First-principles data

crystal, case, theory, result
otherwise H-passivated Si(001)-2×1 surface with rebonded SB steps, "reaction GeH4(g) → GeH3* + H* (dissociative adsorption) at two neighbouring rebonded atoms at a step's foot (bare Ge and bare Ge), 4.73 nm² simulation cell", r2SCAN+rVV10, "d(Ge–Ge) at the TS (bond formed) 3.17 Å; transition-state interatomic distance of the H–Ge bond made in the reaction 1.89 Å; R(Ge-H) in the transition-state geometry, bond broken 1.67 Å; lower bound on the imaginary mode frequency at the first-order saddle point 62 cm^-1"
"bare Ge(100), with buckled dimers (p(2×2))", "reaction Ge2H6 → GeH2(GeH3)* + H*, 1.28 nm² cell", r2SCAN+rVV10, Ge-Ge separation at the saddle point (bond formed in the reaction) 2.92 Å; dTS(H–Ge) of the bond formed in the reaction 1.83 Å; Ge–H separation at the saddle point for the bond that breaks 1.76 Å; minimum possible magnitude of the transition state's imaginary frequency 159 cm^-1